Simulation summary

With HSE03, we obtain for the (11-20) face of CaScCu₂Ge₂ [P-3m1, #164] (8.4 Å film) an E_vac − E_F of 3.97 eV.
With DFT (PBEsol), we obtain for the (100) surface of Rh3Ni [I4/mmm] (5.6 Å film) an electronic density of states near the Fermi level (within about 0.2 eV) of 1.742 states/eV per atom, a spin polarization near the Fermi level of 1.56 % and a largest on-site spin moment of 0.448 Bohr magnetons.
With DFT-LDA, we obtain for the (0001) face of Au₂Sb [P6₃/mmc, #194] (4.3 Å film) (remark: doubtful) an electronic density of states near the Fermi level (within about 0.2 eV) of 0.638 states/eV per atom.
With r2SCAN+rVV10, we obtain for a neutral Mn interstitial in La₂Zn₃MnGe₄ [P-4m2, #115] (30-atom cell, from the pure elements) (remark: doubtful: it includes the strain energy of another functional's geometry) a formation energy E_f of 2.13 eV.